Calculated properties

compound  symmetry  functional  result
Mn4AsBr5  C2/m  HSE06+D3  maximum local magnetic moment 4.45 μB; net magnetization 0.00 T; energy change from FM to the most stable non-FM ordering -69 meV per magnetic atom
KY(CO3)2  R-3  r²SCAN+rVV10  crystal density 3.01 g/cm3; signed distance to the hull of all other phases (positive above) 26 meV/atom; atomization energy per atom 6.12 eV per atom
Cs2ZnPdF6  I4/mmm  HSE06  theoretical bandgap 3.46 eV
VWB3  Cmcm  PBE  magnetic moment 0.00 μB per atom